## amorphous SiO2 with 4.1 OH per nm², Xe atom (in FXe; bonded to F, and to O of the surface) of reacted XeF2 (split into FXe (on O) and F (on Si)), coverage 0.69 per nm²
HSE06 ΔSCF on r2SCAN+rVV10 geometries results
remark: not checked against measurements; one small patch, and a learned potential made the glass; the surface is metastable, as it has a lower form; other products may be lower; less sure, as electrons probably drifted into a level that the hole pulls down
Xe 3d5/2 XPS peak shift in binding energy, referenced to Xe with 2 bonded F neighbours in XeF₂ vapour: -1.32 eV